compound & system & method & remark & result \\
\hline
amorphous InGaZnO4 (cooled at 3 K/ps) & In atom (bonded to 7 O; 3.68 Å from the defect) at interstitial H (charge -1; as H on metal; nearest metals Zn at 1.8 Å, Zn at 2.0 Å, Ga at 2.0 Å, Ga at 2.8 Å and Zn at 3.1 Å) & LAK on r²SCAN geometries & such values missed their lab check, which had only other elements; a learned potential made the glass; usually not the lowest form at this charge & quadrupole coupling C_Q of ¹¹⁵In 153 MHz \\
amorphous In-Ga oxide (In:Ga = 1:1) & In atom (bonded to 6 O at 2.13 to 2.58 Å), defect-free, quenched sample 3 & r²SCAN & such values missed their lab check, which had only other elements; a learned potential made the glass & quadrupole coupling C_Q of ¹¹⁵In 252 MHz; field-gradient asymmetry η 0.22 \\
amorphous In$_{2}$O$_{3}$ & In atom (bonded to 7 O; to 6 O without the defect; 3.66 Å from the defect) at an O vacancy (charge 0; the missing O was bonded to 4 In; nearest metals In at 1.6 Å, In at 1.8 Å, In at 2.4 Å, In at 2.5 Å and In at 3.7 Å) & r²SCAN & such values missed their lab check, which had only other elements; a learned potential made the glass & quadrupole coupling C_Q of ¹¹⁵In -110 MHz; field-gradient asymmetry η 0.89 \\
amorphous InGaZnO_x (In/Ga/Zn molar ratio 5/1/3) & In atom (bonded to 5 O; 2.68 Å from the defect) at interstitial H (charge +1; as a hydroxyl; nearest metals Zn at 2.2 Å, Ga at 2.5 Å, In at 2.7 Å, In at 2.7 Å and In at 2.7 Å) & r²SCAN & such values missed their lab check, which had only other elements; a learned potential made the glass; the structure isn't a minimum in HSE06 & quadrupole coupling C_Q of ¹¹⁵In 104 MHz; field-gradient asymmetry η 0.88 \\